{"formula": "intermediate of the gas-phase oxidative addition Cu(hfac) + Si2H6 → Cu(SiH3)2(hfac)", "case": "singlet, with both the old and the new bonds; hfac: hexafluoroacetylacetonate", "xc": "r2SCAN-D4//ωB97X-D3(BJ)", "remark": "not checked against measurements", "relative enthalpy ΔH at 298 K (isolated reactants taken as zero) [kJ/mol]": -136.1}
{"formula": "product complex of the gas-phase abstraction Ru(dmpd)2 + OH → Ru(CH3C(CH2)CHC(CH2)CH2)(dmpd) + H2O", "case": "doublet; dmpd: 2,4-dimethylpentadienyl", "xc": "PBE0-D3(BJ)//ωB97X-D3(BJ)", "remark": "not checked against measurements", "relative enthalpy ΔH at 298 K (isolated reactants taken as zero) [kJ/mol]": -117.9}
{"formula": "product complex of the gas-phase protolysis Cu(Me-amd) + HI → CuI + HMe-amd", "case": "singlet; HMe-amd: N,N'-dimethylacetamidine, Me-amd: N,N'-dimethylacetamidinate", "xc": "PBE0-D3(BJ)//ωB97X-D3(BJ)", "remark": "not checked against measurements", "relative enthalpy ΔH at 298 K (isolated reactants taken as zero) [kJ/mol]": -309.3}
{"formula": "gas-phase IrF₆···AlH₃ adduct formed prior to ligand exchange to IrHF₅ and AlH₂F", "case": "quartet", "xc": "r2SCAN-D4//ωB97X-D3(BJ)", "remark": "not checked against measurements; a structure keeps a stray imaginary mode; strong spin-orbit coupling is left out", "relative enthalpy ΔH at 298 K (isolated reactants taken as zero) [kJ/mol]": -181.9}
{"formula": "product complex of the gas-phase ligand exchange Rh(acac)(cod) + Zn(C2H5)2 → Rh(C2H5)(cod) + Zn(C2H5)(acac)", "case": "singlet; acac: acetylacetonate, cod: 1,5-cyclooctadiene", "xc": "ωB97M-V//ωB97X-D3(BJ)", "remark": "not checked against measurements", "relative enthalpy ΔH at 298 K (isolated reactants taken as zero) [kJ/mol]": -71.6}
{"formula": "reactant complex of the gas-phase reaction CoCp(CO) + C6H5OH → CoH(OC6H5)Cp(CO)", "case": "triplet; second reactant: a molecular model of a phenolic hydroxyl; surface modeled: an oxidised carbon mask, or a resist", "xc": "PBE0-D3(BJ)//ωB97X-D3(BJ)", "remark": "not checked against measurements", "relative enthalpy ΔH at 298 K (isolated reactants taken as zero) [kJ/mol]": -24.9}
{"formula": "intermediate complex in the ligand exchange MoO₂F₂ + AlH(CH₃)₂ → MoH(O)₂F + Al(CH₃)₂F in the gas phase", "case": "singlet, with both the old and the new bonds", "xc": "ωB97M-V//ωB97X-D3(BJ)", "remark": "not checked against measurements", "relative enthalpy ΔH at 298 K (isolated reactants taken as zero) [kJ/mol]": -137.7}
{"formula": "product complex of the gas-phase reaction CoCp2 + Si(NH2)4 → Co(NHSi(NH2)3)Cp + CpH", "case": "doublet; second reactant: a molecular model of an amino group; surface modeled: silicon nitride", "xc": "r2SCAN-D4//ωB97X-D3(BJ)", "remark": "not checked against measurements", "relative enthalpy ΔH at 298 K (isolated reactants taken as zero) [kJ/mol]": 66.5}
{"formula": "product complex of the gas-phase ligand exchange Ru(CH3)Cp(CO)2 + AlH3 → RuHCp(CO)2 + AlH2(CH3)", "case": "singlet", "xc": "PBE0-D3(BJ)//ωB97X-D3(BJ)", "remark": "not checked against measurements", "relative enthalpy ΔH at 298 K (isolated reactants taken as zero) [kJ/mol]": -132.9}
{"formula": "pre-reactive complex of the abstraction ZrF₄ + H → ZrF₃ + HF in the gas phase", "case": "doublet", "xc": "ωB97M-V//ωB97X-D3(BJ)", "remark": "not checked against measurements", "relative enthalpy ΔH at 298 K (isolated reactants taken as zero) [kJ/mol]": 0.9}
{"formula": "intermediate of the gas-phase silylation Ir(CH2CHCHCH2)Cp + SiH4 → Ir(CH2CHCHCH2)(SiH3) + CpH", "case": "singlet, whose only reacting bonds are the old Ir-C and the new Ir-Si", "xc": "r2SCAN-D4//ωB97X-D3(BJ)", "remark": "not checked against measurements", "relative enthalpy ΔH at 298 K (isolated reactants taken as zero) [kJ/mol]": -65.9}
{"formula": "pre-reaction complex of the gas-phase reaction MoOCl₄ + Si(OH)(OSiH₃)₃ → Mo(OSi(OSiH₃)₃)(OH)Cl₄", "case": "singlet; second reactant: a molecular model of a lone silanol; surface modeled: silica", "xc": "PBE0-D3(BJ)//ωB97X-D3(BJ)", "remark": "not checked against measurements", "relative enthalpy ΔH at 298 K (isolated reactants taken as zero) [kJ/mol]": -66.3}